Simulation summary

Formula  Space group  experimental value  Functional  Calculated E_gap [eV]
chalcopyrite lithium gallium telluride  No. 122  band gap = 2.41 eV (chalcopyrite, single crystal, 298 K)  HSE06 hybrid DFT  2.50
As12 Be1 Cd7 P4 Si7 Sn1  No. 1  -  HSEsol  1.78
Ag15MoI2F12  C2/m  -  HSE06 hybrid DFT  0.16
B1 Bi1 O5 Ra1  No. 190  -  DD-RSH-CAM with spin-orbit coupling  4.86
Al1 Li1 Mg1 S4 Zn1  No. 82  -  G0W0 with spin-orbit coupling  5.35
Ca1 Mn7 O24 Y8  No. 2  -  r²SCANh  1.46
GaGeTe (gallium germanium telluride)  No. 166  -  HSE06 hybrid DFT  0.91
HgCdGeS4  I-4  -  HSE06+D3  2.47